Simulation summary

Task: estimate the PBEsol result for Sr2Al2Si2P3N3 (P1) (remark: doubtful).
Answer: hole mass (harmonic mean over directions) 0.644 m_e

Task: estimate the GFN1-xTB (tight binding) result for monoclinic Ag2PbI4 (C2/m, monoclinic) (remark: doubtful: it relaxed to a cell whose proportions differ from the given one's by over 8%).
Answer: hole mass (harmonic mean over directions) 0.673 m_e, shear modulus (Hill average) 7.71 GPa, Young's modulus (Hill average) 20.98 GPa, Poisson's ratio (Hill average) 0.360 and longitudinal speed of sound in a polycrystal 2.421 km/s